First-principles data

## interstitial O in a stack of monoclinic HfO₂(010) between TiN(001) electrodes with 7.5 extra O per nm², 9.4×10¹³ cm⁻² in the outer plane of the electrode at interface 1
HSE06 results
remark: one site in one model; the defect moves or rebonds away from this site; includes a wider rearrangement of the stack; only its sign was checked against measurements
shift of the metal/oxide barrier for electrons (positive toward higher effective work function): -0.01 eV